Crystal	Space group	Theory	Remark	Result
NbRuAs	F-43m	DFT-r2SCAN	-	band-gap shift per unit pressure -6.5 meV/GPa; calculated dE_g/d ln V 1.29 eV; bulk modulus 198 GPa
Y2MgS3	I4/mmm	DFT-r2SCAN	-	EFG Vzz (Y) 3.12 ×10²¹ V/m²; quadrupole asymmetry parameter for yttrium 0.00; EFG Vzz (Mg) -0.37 ×10²¹ V/m²; quadrupole asymmetry parameter for magnesium 0.00; unsigned quadrupole coupling constant (QCC) of Mg 1.78 MHz; highest pure quadrupole resonance frequency of magnesium 0.535 MHz
TaSbO5	C2/c	DFT-r2SCAN	-	shear modulus μ 114 GPa; Young's modulus of elasticity 293 GPa; Poisson ratio 0.28; density ρ 7.46 g cm⁻³; bulk modulus 218 GPa; AU 2.0
FrY2F7	Cmmm	DFT-HSE06	-	calculated band-gap energy 8.49 eV
Y3Ag2In	P4/mmm	DFT-r2SCAN	-	formation energy -0.43 eV/atom
Cu2MnF8	Fmm2	r2SCAN+SOC	-	orbital magnetic moment of manganese with spins along the b axis -0.020 μ_B; Mn orbital moment for magnetization along the a axis -0.018 μ_B
LiFePuO6	P42nm	r2SCAN+U	-	net spin moment 0.56 Bohr magnetons per atom
BaCmF5	C2/c	DFT-r2SCAN	-	formation energy -4.24 eV/atom
La2AgGa4Al3	P-4m2	DFT-r2SCAN	-	electronic DOS at the Fermi energy 0.23 per eV per atom
Ti4CN	P2/m	DFT-r2SCAN	-	net spin moment 0.18 Bohr magnetons per atom
CaCdSn	P-62m	DFT-r2SCAN	-	reflectivity at 450 nm 58 %; reflectivity at 550 nm 61 %; reflectivity at 633 nm 63 %; reflectivity at 650 nm 63 %
CoPt2Sn4	R-3m	DFT-r2SCAN	-	electronic DOS at the Fermi energy 0.33 per eV per atom
V2NiGa	Immm	DFT-r2SCAN	-	unsigned quadrupole coupling constant (QCC) of Ni 14.5 MHz; highest pure quadrupole resonance frequency of nickel 8.01 MHz; EFG Vzz (Ga) -5.57 ×10²¹ V/m²; quadrupole asymmetry parameter for gallium 0.70; unsigned quadrupole coupling constant (QCC) of Ga 23.0 MHz; highest pure quadrupole resonance frequency of gallium 12.4 MHz
Bi3SbAs4	Pm-3m	r2SCAN+rVV10	-	formation energy 0.03 eV/atom
Cs3Ru2As3	P21/m	r2SCAN+rVV10	-	electronic DOS at the Fermi energy 0.64 per eV per atom
La3Ni7Al2	R-3m	DFT-r2SCAN	metallic, and in good metals electrons carry most of the heat	bulk/shear modulus ratio 2.73; compressional wave velocity 4.60 km/s; transverse wave speed cT 2.29 km/s; average sound speed v_avg 2.57 km/s; Debye temperature (ΘD) 303 K; minimal lattice thermal conductivity (k_min) 0.80 W m⁻¹ K⁻¹